Simulation summary

bixbyite In2O3 (space group Ia-3), Ga on In's site next to Ga on In's site, charge +1, spin 1/2, on the In site with 6 O at a mean 2.18 Å and the In site with 6 O at a mean 2.19 Å, about C1 symmetry, nucleus: In with 6 O at 2.12 to 2.31 Å, 2.31 Å from the atom with the most spin by HSE06 hybrid DFT → quadrupole coupling eQVzz/h of ¹¹⁵In 173 MHz, field-gradient asymmetry η 0.59, net spin on the atom (in its Voronoi cell) -0.005 electrons, net s spin on the atom (in its PAW sphere) -0.002 electrons, net p spin on the atom (in its PAW sphere) -0.004 electrons, net d spin on the atom (in its PAW sphere) -0.001 electrons
monoclinic hafnium oxide (space group P21/c, no. 14), In_Hf–F_O complex, charge +1, spin 1/2, on the O site with 3 Hf at a mean 2.08 Å, about C1 symmetry, nucleus: In with 6 O at 2.09 to 2.31 Å and 1 F at 2.38 Å, part of the defect, 2.2 Å from the atom with the most spin by PBEsol on HSE06 geometries → quadrupole coupling eQVzz/h of ¹¹⁵In 117 MHz, net spin on the atom (in its Voronoi cell) -0.003 electrons
monoclinic IGZO (space group P2/m, no. 10), v_O–v_O complex, Ga and Zn ordered in rows, charge +1, spin 1/2, on the O site with 3 In and 1 Zn at a mean 2.12 Å and the O site with 3 In and 1 Zn at a mean 2.12 Å, about C2h symmetry, nucleus: In with 5 O at 2.12 to 2.20 Å, with the most spin, mean of 2 alike by DD-PBE0 on HSE06 geometries (remark: this charge is never the stable one) → quadrupole coupling eQVzz/h of ¹¹⁵In 154 MHz, net spin on the atom (in its Voronoi cell) 0.136 electrons
cassiterite (tin dioxide), In_Sn–Ga_Sn complex, charge -1, spin 1/2, about Cs symmetry, nucleus: In with 6 O at 2.11 to 2.28 Å, part of the defect, 2.28 Å from the atom with the most spin by HSE06 hybrid DFT → quadrupole coupling eQVzz/h of ¹¹⁵In 157 MHz, field-gradient asymmetry η 0.29, net spin on the atom (in its Voronoi cell) -0.004 electrons, net s spin on the atom (in its PAW sphere) -0.002 electrons, net p spin on the atom (in its PAW sphere) -0.004 electrons, net d spin on the atom (in its PAW sphere) -0.001 electrons
beta-gallium oxide, v_O–In_Ga complex, charge +1, spin 1/2, on the Ga site with 4 O at a mean 1.84 Å and the O site with 3 Ga at a mean 1.91 Å, about Cs symmetry, nucleus: In with 3 O at 2.05 to 2.07 Å, part of the defect and with the most spin by HSE06 hybrid DFT (remark: this charge is never the stable one) → quadrupole coupling eQVzz/h of ¹¹⁵In 86.7 MHz, field-gradient asymmetry η 0.04, net spin on the atom (in its Voronoi cell) 0.439 electrons, net s spin on the atom (in its PAW sphere) 0.164 electrons, net p spin on the atom (in its PAW sphere) 0.115 electrons, net d spin on the atom (in its PAW sphere) 0.001 electrons